Simulation summary

According to HSE06 ΔSCF on r2SCAN+rVV10 geometries, a C atom (in C11H25HfN3; bonded to 3 H and N; 3.0 Å above the adsorbate-free surface's top heavy atom; one of 5 alike) of reacted HfCp(NMe2)3 (turned into C11H25HfN3 (with H2 from the slab, on O)) on α-quartz SiO₂(0001) with a geminal silanol density of 9.7 nm⁻² (coverage 0.70 per nm²) (remark: its lab check passed, but had no case like this; other products may be lower) has a BE(C 1s) relative to E_vac of the surface prior to adsorption (single-line experimental calibration) of 291.88 eV. At the r2SCAN ΔSCF on r2SCAN+rVV10 geometries level, a C atom (in C9H15Pt; bonded to 3 C and Pt) of the adsorbed product of the step Pt(MeCp)Me3 → C9H15Pt* + H* (Pt(MeCp)Me3 dissociates at a C-H bond of the ring's methyl) on clean Ru(0001) (coverage 0.99 per nm²) (remark: its lab check passed, but had no case like this; the product may have lower forms) shows a C 1s core-level binding energy relative to EF (calibrated against one experimental peak) of 285.42 eV. At the r2SCAN ΔSCF on r2SCAN+rVV10 geometries level, a C atom (in CO; bonded to O, and to Ir of the surface; one of 2 alike) of reacted W(CO)6 (split into C4O4W (on Ir) and 2 × CO (on Ir)) on clean Ir(111) (coverage 0.98 per nm²) (remark: its lab check passed, but had no case like this; other products may be lower) shows a C 1s core-level binding energy relative to EF (calibrated against one experimental peak) of 286.12 eV. According to r2SCAN ΔSCF on r2SCAN+rVV10 geometries, a C atom (bonded to 3 C, and to Mo of the surface) of intact adsorbed benzaldehyde on clean Mo(110) (coverage 0.89 per nm²) (remark: its lab check passed, but had no case like this) has a C 1s core-level binding energy relative to EF (calibrated against one experimental peak) of 284.57 eV. At the PBEsol ΔSCF on r2SCAN+rVV10 geometries level, a C atom (bonded to H, 2 C and Ru; one of 7 alike) of intact adsorbed Ru(EtCp)2 on clean monoclinic ZrO₂(1̄11) surface (coverage 0.75 per nm²) (remark: its lab check passed, but had no case like this) shows a BE(C 1s) relative to E_vac of the surface prior to adsorption (single-line experimental calibration) of 290.06 eV. According to r2SCAN ΔSCF on r2SCAN+rVV10 geometries, a C atom (in C12H27HfO3; bonded to O and 3 C; one of 3 alike) of the adsorbed product of the step O-H* + Hf(OtBu)4 → O-Hf(OtBu)3* + tBuOH on hydroxylated α-Al2O3(0001), with 15.3 bridging OH per nm² (coverage 0.73 per nm²) (remark: its lab check passed, but had no case like this; the product may have lower forms) has a BE(C 1s) relative to E_vac of the surface prior to adsorption (single-line experimental calibration) of 290.51 eV. At the HSE06 ΔSCF on r2SCAN+rVV10 geometries level, a C atom (bonded to H, O and 2 C) of gaseous 1-dimethylamino-2-propanol (Hdmap) (isolated molecule) shows a C 1s BE (vs. E_vac, one-point calibration to experiment) of 291.92 eV and a ΔEB(C 1s) relative to C bound to 4 H in CH₄(g) of 1.08 eV. According to HSE06 ΔSCF on r2SCAN+rVV10 geometries, a C atom (in C2H7GaN; bonded to 3 H and C) of the adsorbed product of the step N-GaEt2* + NH3 → N-GaEt(NH2)* + C2H6 (earlier: GaEt3 binds at N-H and loses Et as C2H6) on β-Si₃N₄(0001) termination carrying 6.0 NH₂ + 6.0 NH per nm² (coverage 0.67 per nm²) (remark: its lab check passed, but had no case like this; the product may have lower forms) has a BE(C 1s) relative to E_vac of the surface prior to adsorption (single-line experimental calibration) of 288.88 eV. At the HSE06 ΔSCF on r2SCAN+rVV10 geometries level, a C atom (bonded to 3 H and C; the higher in binding energy of 2 such; one of 6 alike) of gaseous (tert-butylimido)tris(diethylamido)niobium (Nb(NtBu)(NEt2)3) (isolated molecule) (remark: its lab check passed, but lacked some of these elements) shows a C 1s BE (vs. E_vac, one-point calibration to experiment) of 289.97 eV and a ΔEB(C 1s) relative to C bound to 4 H in CH₄(g) of -0.87 eV. At the PBEsol ΔSCF on r2SCAN+rVV10 geometries level, a C atom (bonded to 3 H and N; one of 8 alike) of intact adsorbed Zr(NMe2)4 on clean amorphous InGaZnO₄ (coverage 0.86 per nm²) (remark: its lab check passed, but had no case like this; one small patch, and a learned potential made the glass; partly dissociated, with a bond stretched by over 18%) shows a BE(C 1s) relative to E_vac of the surface prior to adsorption (single-line experimental calibration) of 291.17 eV. According to RPBE ΔSCF on r2SCAN+rVV10 geometries, a C atom (bonded to H, 2 C and Sc; one of 15 alike) of gaseous tris(cyclopentadienyl)scandium (ScCp3) (isolated molecule) (remark: its lab check passed, but lacked some of these elements) has a C 1s BE (vs. E_vac, one-point calibration to experiment) of 289.49 eV and a ΔEB(C 1s) relative to C bound to 4 H in CH₄(g) of -1.35 eV. According to HSE06 ΔSCF on r2SCAN+rVV10 geometries, a C atom (bonded to H, N and C; one of 2 alike) of intact adsorbed pyridine on clean GaAs(110) (coverage 0.74 per nm²) (remark: its lab check passed, but had no case like this; less sure, as electrons probably drifted into a level that the hole pulls down) has a BE(C 1s) relative to E_vac of the surface prior to adsorption (single-line experimental calibration) of 291.12 eV. At the PBEsol ΔSCF on r2SCAN+rVV10 geometries level, a C atom (bonded to 3 H and C) of intact adsorbed EtCOOH on clean TiN(100) (coverage 0.86 per nm²) (remark: its lab check passed, but had no case like this; at best metastable, as a reacted form is lower; the hole is probably overscreened in this small cell; a charge-transfer final state, so the main line may lie higher) shows a C 1s core-level binding energy relative to EF (calibrated against one experimental peak) of 286.64 eV. At the HSE06 ΔSCF on r2SCAN+rVV10 geometries level, a C atom (in C2H6N; bonded to 3 H and N; one of 2 alike) of the adsorbed product of the step Hf(NMe2)4 → Hf(NMe2)3* + NMe2* on bare InP(110) (coverage 0.68 per nm²) (remark: its lab check passed, but had no case like this; the product may have lower forms) shows a BE(C 1s) relative to E_vac of the surface prior to adsorption (single-line experimental calibration) of 289.55 eV. According to HSE06 ΔSCF on r2SCAN+rVV10 geometries, a C atom (in C2H4O2; bonded to 3 H and C) of reacted acetic acid (inserted into a surface Si-Si bond) on Si(100)-(2×1), with one H on each dimer atom (coverage 0.85 per nm²) (remark: other products may be lower) has a BE(C 1s) relative to E_vac of the surface prior to adsorption (single-line experimental calibration) of 289.69 eV. According to r2SCAN ΔSCF on r2SCAN+rVV10 geometries, a C atom (bonded to 3 H and O) of intact adsorbed MeOH on clean AlN(101̄0) (coverage 1.08 per nm²) (remark: its lab check passed, but had no case like this; at best metastable, as a reacted form is lower) has a BE(C 1s) relative to E_vac of the surface prior to adsorption (single-line experimental calibration) of 292.29 eV.